Computed values

tetragonal CuInMgTe₄Zn [I4̄, tetragonal] | r²SCAN+rVV10 | bulk modulus 48 GPa
Zr6Sn3C4 [P63/mmc] | DFT-r2SCAN | bulk modulus 143 GPa